Compound	Space group	Functional	Volume [A^3/atom]
trigonal GaAl2P3	P3m1	PET-OMAD-S+D3(BJ) (machine-learned potential)	19.8